Task: estimate the r²SCAN+rVV10 result for Ag-doped m-ZrO2 (P21/c), 6.25 cat% Ag, with 4.69% compensating O vacancies (stress-free, Zr30Ag2O61 SQS supercell, one configuration).
Answer: ⟨Z*⟩ of Ag 1.21 e, ⟨Z*⟩ of Zr 5.26 e and ⟨Z*⟩ of O -2.63 e